Compound	Space group	System	Method	Remark	Result
In(CH3)3 adsorbed on the clean GaN(10-10) surface	-	molecularly adsorbed at 1.01 per nm²	rev-vdW-DF2//r2SCAN+rVV10	not checked against measurements; at best metastable, as a reacted form is lower in r2SCAN+rVV10	electronic adsorption energy ΔE_ads, exothermic negative -1.48 eV
the reaction RhCl(PF3)2* + H* → Rh(PF3)2* + HCl* on Rh(111) precovered with 12.7 H per nm²	-	1.57 nm² cell	harmonic transition-state theory on r2SCAN+rVV10//rev-vdW-DF2	the same calculation in rev-vdW-DF2 missed its lab check on clean surfaces' barriers; the slab's lower magnetic state isn't used; may be too fast, as any rise to the separated fragments isn't counted	lg(kf/s⁻¹) at 200 °C, site-normalised, unit coverages -1.6; lg(kf/s⁻¹) at 300 °C, site-normalised, unit coverages 1.1; lg(kf/s⁻¹) at 400 °C, site-normalised, unit coverages 3.1
the gas-phase silylation TiI4 + SiH2Cl2 → Ti(SiHCl2)I3 + HI	-	-	transition-state theory with Eckart tunneling on ωB97M-V//ωB97X-D3(BJ)	not checked against measurements	log10 of the per-collision reaction probability at 100 °C in the high-pressure limit -30.0; log10 of the per-collision reaction probability at 200 °C in the high-pressure limit -24.6; log10 of the per-collision reaction probability at 300 °C in the high-pressure limit -21.0; log10 of the per-collision reaction probability at 400 °C in the high-pressure limit -18.5
diamond cubic silicon	Fd-3m	Va_Si-H_i, charge 0, spin 1/2, about Cs symmetry, nucleus: Si with 4 Si at 2.36 Å, 5.9 Å from the atom with the most spin, mean of 2 alike	HSE06	the isotropic part lacks core polarization	isotropic HFCC of ²⁹Si -12.0 MHz; ²⁹Si dipolar hyperfine coupling T (A∥ = a_iso + 2T) -1.99 MHz
CaAl2Ge2	P-3m1	r2SCAN structure	r2SCAN+SOC + Boltzmann transport with a constant relaxation time	the same calculation in r2SCAN missed its lab check on Hall coefficients for a constant mean free path; its Fermi surface is small, so slight doping could change this greatly; the mean Hall coefficient's sign depends on the scattering that is assumed; so anisotropic that a polycrystal's value can lie far from the mean	ordinary RH at 295 K (H ∥ a, low-field limit, negative if electron-like) 10.3 ×10⁻¹⁰ m³/C; ordinary weak-field Hall coefficient at 295 K with the field along the c axis (negative for electron-like carriers) -36.6 ×10⁻¹⁰ m³/C; direction-averaged ordinary low-field Hall coefficient RH at 295 K (negative for electrons) -5.32 ×10⁻¹⁰ m³/C
amorphous HfO2 surface with OH at an areal density of 6.7 nm⁻²	-	surface Hf atom (bonded to 6 O, and to Cl of the adsorbate; 1.3 Å below the adsorbate-free surface's top heavy atom) beside reacted Si(nPr)Cl3 (split into C3H7Cl2Si (on O) and Cl (on Hf)), surface coverage 0.84 nm⁻²	r2SCAN ΔSCF on r2SCAN+rVV10 geometries	its lab check passed, but had no case like this; one small patch, and a learned potential made the glass; its calibration, in a metal, may not carry over; other products may be lower; less sure for a transition metal in a compound	BE(Hf 4f7/2) relative to E_vac of the surface prior to adsorption (single-line experimental calibration) 21.46 eV
alpha-arsenic triselenide	-	point defect Ta_i	HSE06	-	nearest-neighbour Ta–Se distance, charge state +4 2.42 Å; nearest-neighbour Ta–Se distance, charge state +1 2.42 Å; nearest-neighbour Ta–Se distance, charge state -1 2.46 Å
β-silicon carbide	-	point defect N_i, 3C polytype, charge 0, spin 1/2, about C2v symmetry, nucleus: Si with 1 N at 1.70 Å and 3 C at 1.85 to 1.90 Å, 2.52 Å from the atom with the most spin, mean of 2 alike	HSE06	the isotropic part lacks core polarization	isotropic HFCC of ²⁹Si -75.8 MHz; ²⁹Si dipolar hyperfine coupling T (A∥ = a_iso + 2T) -4.55 MHz
one Kr atom on freestanding O-doped porous graphene (one C₆ ring removed, O substituting for the 6 rim atoms)	-	-	rev-vdW-DF2 on r2SCAN+rVV10 geometries	r2SCAN+rVV10 missed its lab check on the few such cases measured; partly strain, at r2SCAN+rVV10's lattice constant	ΔETS for permeation (vs. free gas) 0.75 eV; activation energy for permeation from the physisorbed state 0.89 eV
P at the Σ5 (001) twist boundary in face-centred cubic Cu	-	0.64 nm² per solute atom	PBEsol	only its sign in r2SCAN was checked against measurements	Rice-Wang change in cleavage work per impurity atom (negative when embrittling), impurity at its minimum-energy site on either cleaved surface -0.57 eV
decomposition of chemisorbed or physisorbed CHNH2 to surface-bound CHNH and H on Hf/N-terminated HfN(100)	-	-	harmonic transition-state theory on optB88-vdW//rev-vdW-DF2	the same calculation in rev-vdW-DF2 missed its lab check on barriers; the program warned about an electronic state	300 °C reverse rate constant per site at unit coverages, log10(k/s⁻¹) -1.5
reaction in water of the HF2⁻ anion with the silicon nitride model compound Si(NHSiH3)2(NH2)-NH2 to break the Si–N bond	-	3 additional explicit water molecules, 1 M etchant, associative mechanism	PBE0-D3(BJ)/SMD//B3LYP-D4	this method missed its lab check; ωB97M-V's Si-N barriers are far below those from measured etch rates	Gibbs energy of activation at 25 °C taken as the largest increase from the reactants or any preceding minimum 37.9 kJ mol⁻¹; log10 of the reaction rate per bond in 1/s from the Eyring equation at 25 °C with 1 M etchant 6.1
the gas-phase dissociative electron attachment e⁻ + 2-C4F6 → CF3CC + CF3⁻	-	parent molecule: hexafluoro-2-butyne	r2SCAN-D4//ωB97X-D3(BJ)	not checked against measurements	0 K thermochemical threshold energy 3.57 eV
neutral Ge–O bond hydrolysis in GeCl3–OGeH3 (GeO2 cluster model) in water	-	pure water, 3 explicit water molecules added, via the associative pathway	PBE0-D3(BJ)/SMD//B3LYP-D4	this method missed its lab check; the vibrations don't confirm a saddle	Gibbs energy of activation at 25 °C taken as the largest increase from the reactants or any preceding minimum 42.0 kJ mol⁻¹; log₁₀(k_TST/s⁻¹) per bond (pure H₂O, 25 °C) 5.4
clean (0001) facet of Ru	-	reaction HfCp(NMe2)3 → C11H22HfN3* + H* (by C-H scission; HfCp(NMe2)3 = (cyclopentadienyl)tris(dimethylamido)hafnium) at a full inhibitor layer of 1,3-dimethylimidazol-2-ylidene (bound by IMe → C5H7N2* + ½ H2; 3.8 per nm²), less one molecule per cell,, slab cell with a surface area of 1.57 nm²	rev-vdW-DF2//r2SCAN+rVV10	not checked against measurements	transition-state energy relative to the separated reactants 0.63 eV; activation energy from the adsorbed state 1.58 eV; transition-state energy difference between the inhibited and uninhibited surfaces (inhibited − uninhibited, each at its best site) 2.96 eV
gaseous WCl5(NCMe)⁺	-	singlet, cation of: (acetonitrile)pentachlorotungsten	ωB97X-D3(BJ)	-	min. W-Cl distance (centre to ligand) 2.185 Å; longest center-to-ligand W–Cl distance 2.247 Å; W–N distance 2.224 Å; smallest ∠(Cl–W–Cl) 89 degrees; largest ∠Cl–W–Cl 165 degrees; smallest ∠(Cl–W–N) 82 degrees
gas-phase reaction GaEt3(OH2) → GaEt3 + H2O	-	-	a collision-limit estimate on ωB97M(2)//PBE0-D3(BJ)	not checked against measurements	upper-bound log10 k(p→∞) at 200 °C, with k in s⁻¹ 12.7
amorphous In-Ga-O with In:Ga = 2:1	-	Ga atom (bonded to 5 O at 1.82 to 2.19 Å), defect-free quenched configuration #1	r2SCAN	such values missed their lab check; a learned potential made the glass	nuclear quadrupole coupling constant C_Q of ⁷¹Ga 24.3 MHz; electric-field-gradient (EFG) asymmetry η 0.17
gas-phase dissociative electron attachment e⁻ + Ti(OiPr)3 → Ti(OiPr)2 + OiPr⁻	-	-	B2GP-PLYP-D3(BJ)//ωB97X-D3(BJ)	not checked against measurements	0 K thermochemical threshold energy 2.99 eV
EtCpH adsorbed on Ni-terminated δ-Ni2Si(100) (axes b < a < c)	-	EtCpH: 1-ethylcyclopentadiene	r2SCAN+rVV10//rev-vdW-DF2	the same calculation in rev-vdW-DF2 missed its lab check on binding energies	harmonic ΔG_ads at 200 °C, 10 Pa -1.05 eV; harmonic ΔG_ads at 300 °C, 10 Pa -0.75 eV; harmonic ΔG_ads at 400 °C, 10 Pa -0.46 eV
amorphous AlOF	-	ligand transfer F* + SiCl2(CH3)2 → Cl* + SiFCl(CH3)2, which hands Cl to a top Al atom (originally bonded to 4 F and 2 O), A = 1.39 nm² per surface cell	r2SCAN+rVV10	this method missed its lab check on barriers; a higher saddle may lie on the way; one site of one small amorphous model; the barrier may be largely the molecule's release from another site; the starting site has a lower form	activation barrier relative to the adsorbed state 1.26 eV; transition-state energy relative to the separated reactants 0.44 eV; barrier for the reverse step, starting from the adsorbed products 1.72 eV; maximum energy climb along the path through desorption, from any state to a later one 1.26 eV
electron ionization of gaseous La(SiH3)Cl2 with neutral loss of LaCl2 to leave SiH3⁺ and 2 free electrons	-	-	ωB97M-V//ωB97X-D3(BJ)	not checked against measurements	0 K thermochemical threshold energy 10.42 eV
V_O near the nitrided SiO2/polar-face 4H-SiC interface	-	d = 3.9 Å into a-SiO2 from interface #1, 4H-SiC(0001) (Si face)/SiO2 (nitrided), site CN = 2 (Si)	HISS	one site in one model; not converged with the cell's size; the same calculation in HSE06 missed its lab check	thermodynamic charge-state transition energy (+2/0) measured from the valence band top of 4H-SiC 0.86 eV
Ru(0001)/amorphous Al2O3/Ru(0001) MIM structure	-	heterointerface 2	PBEsol	one small model of the interface; the same calculation in HSE06 failed its lab check	metal/oxide electron barrier height 1.20 eV
Ge(100)-(2×1):OH,H with one OH and one H per dimer and the OH groups aligned along one side of the row	-	reaction O-H* + Hf(NMe2)4 → O-Hf(NMe2)3* + HNMe2 (first ligand exchange), lateral cell area of 1.28 nm²	r2SCAN+rVV10	this method missed its lab check on barriers; no saddle was found; the barrier from the intact adsorbed state is unknown	E_act, measured from the start of the reaction coordinate 0.00 eV; overall barrier height, largest energy difference between any state and a later, higher one, counting desorption 1.20 eV
AlHF2* → AlHF* + F* on Mo(110)	-	-	r2SCAN+rVV10//rev-vdW-DF2	the same calculation in rev-vdW-DF2 missed its lab check; a bond is so stretched that an adsorbate may be little more than its pieces	activation energy (Ea) relative to the adsorbed reactant state 0.58 eV
boron-doped SiGe (F-43m) with a dopant concentration of 2.2×10²⁰ atoms/cm³ (0.926% of the silicon replaced)	-	ordered-alloy model without spin-orbit coupling, periodic arrangement of neutral dopant atoms, undoped bulk r2SCAN cell dimensions	TASK on r2SCAN geometries	not checked against measurements	depth of the Fermi level below the VBM 0.152 eV; εc − εF 1.247 eV
the reaction Al(CH3CH(CH2)CH3)3* + Ti(CH3)Cl3* → Al(CH3CH(CH2)CH3)3Cl* + Ti(CH3)Cl2* on Al-terminated γ-TiAl(110)	-	-	rev-vdW-DF2	this method missed its lab check; the saddle is only one stage's, and another may be higher; DFT didn't follow the whole path	Ea relative to separately adsorbed reactants 0.53 eV
isolated system of one neutral helium atom and one neutral magnesium atom	-	lowest-energy electronic solution found, head-on encounter, energy as ECM	scalar-relativistic MP2	not checked against measurements	turning-point distance for a collision energy of 1 eV 1.841 Å; turning-point distance for a collision energy of 3 eV 1.361 Å; turning-point distance for a collision energy of 10 eV 1.021 Å; turning-point distance for a collision energy of 30 eV 0.768 Å; turning-point distance for a collision energy of 100 eV 0.4973 Å; turning-point distance for a collision energy of 300 eV 0.2864 Å
α-silicon nitride	P31c	point defect B_i	r2SCAN with HSE06 band edges	a lower state may be missing	q_max (stable charge states) 3 e; q_min (lowest stable charge state) -3 e
gas-phase ligand-exchange reaction Ni(CH2CHCH2)2 + Zn(C2H5)2 → Ni(CH2CHCH2)(C2H5) + Zn(CH2CHCH2)(C2H5)	-	-	PBE0-D3(BJ)//ωB97X-D3(BJ)	not checked against measurements	heat of reaction ΔH at 298 K 90.3 kJ mol⁻¹
bare cubic TaN(100), distorted	-	surface N atom (bonded to 5 Ta; level with the surface's top heavy atom; one of 4 alike)	RPBE ΔSCF on r2SCAN+rVV10 geometries	its lab check passed, but had no case like this; the thin slab distorts; the surface is metastable, as it has a lower form; the slab is probably too thin, so it may be 0.4 eV off	Fermi-referenced N 1s XPS binding energy calibrated to a single measured peak 397.67 eV; ΔEB(N 1s) relative to the substrate line -0.78 eV